DFT results

InGaAlAs3 (Imm2), (010) surface, 4.2 Å film by DFT-LDA → electron affinity χ 3.99 eV
rhombohedral In2O3, (0001) facet, 12.3 Å film by RPBE → electron affinity χ 4.94 eV [experiment: In2O3 (Ia-3): electron affinity = 4.3 eV]
tetragonal PbO, two-dimensional crystal, 4 layers by rev-vdW-DF2 → electron affinity χ 2.85 eV
monoclinic ordered Mg0.25Cd0.25Zn0.5Te (Cm, No. 8), (010) facet, 4.5 Å film by GGA-PBE → electron affinity χ 3.23 eV
rhombohedral ordered Mg0.5Cd0.25Zn0.25S (R-3m, No. 166), (11-20) facet, 5.5 Å film by LAK → electron affinity χ 4.36 eV
zinc-blende SnC, (110) facet, 3.6 Å film, hydrogen-capped by GGA-PBE → electron affinity χ 1.69 eV
InTe (R3m), sheet, 2 layers by PBE+D3(BJ) → electron affinity χ 4.02 eV
monoclinic ZrO2 (P2_1/c, No. 14), (010) facet, 7.8 Å film by GGA-PBE → electron affinity χ 1.62 eV [experiment: ZrO2 (phase not stated): electron affinity = 2.07 eV]
TiO2(B) (C2/m), (001) surface, 6.3 Å film by GGA-PBE → electron affinity χ 4.32 eV [experiment: TiO2 (rutile, P42/mnm): electron affinity = 4 eV (single crystal, derived from Au barrier height, assuming effective mass 9 m0, Au Schottky barrier)]
monoclinic GeSiN2O (Cm, No. 8), (010) facet, 9.0 Å film by HSE03 → electron affinity χ 4.47 eV
cubic PdAs2 (Pa-3, No. 205), (001) facet, 6.0 Å film by optB88-vdW → electron affinity χ 4.90 eV
BiSeCl (Pnma), (010) surface, 4.2 Å film by DFT-LDA → electron affinity χ 3.86 eV
BaAg2S2 (P-3m1), (11-20) surface, 8.8 Å film by GGA-PBEsol → electron affinity χ 3.13 eV
InGaN2 (Pmc21), (010) surface, 5.9 Å film by GGA-PBEsol → electron affinity χ 4.37 eV
In2AlP3 (P3m1), (11-20) surface, 4.1 Å film by HSE06@PBE → electron affinity χ 3.40 eV
Si, (110) facet, 13.6 Å film, hydrogen-capped by HSE06 hybrid DFT → electron affinity χ 3.48 eV